When Hf3TeSe5 in P31m is calculated with HSE06+D3(BJ), the E_f is -1.43 eV per atom.
When FeMoV2 in Fm-3m is calculated with RPA@PBEsol (remark: doubtful: it includes the strain energy of another functional's geometry), the E_f is -0.12 eV per atom.
When ZnIn3Ca in I4mm is calculated with LAK (remark: doubtful: it includes the strain energy of another functional's geometry), the E_f is -0.26 eV per atom.
We ran GGA-PBEsol on Mg3HgIr2Cu6 in R3m and found that its E_f is -0.12 eV per atom.
When Cu4RuNb in F-43m is calculated with RPA@r²SCAN, the E_f is 0.00 eV per atom.
When Cu3Ga2Al in P4/mmm is calculated with r²SCAN-L, the E_f is -0.02 eV per atom.
We ran PET-OMAD-S (machine-learned potential) on MoV2Nb in F-43m and found that its E_f is -0.03 eV per atom.
When Ni2Cu4Ti2B in I4/mmm is calculated with r²SCAN+rVV10, the E_f is -0.01 eV per atom.
When Al2YGe2 in P-3m1 is calculated with LDA (remark: doubtful: it includes the strain energy of another functional's geometry), the E_f is -0.47 eV per atom.
When CdRb2F2Br2 in I4/mmm is calculated with HSE06, the E_f is -2.11 eV per atom.
When AgYLaSr in P4mm is calculated with HSE06 (remark: doubtful: it includes the strain energy of another functional's geometry), the E_f is -0.06 eV per atom.
We ran HSE06 on In3AgLa2 in P3m1 and found that its E_f is -0.63 eV per atom.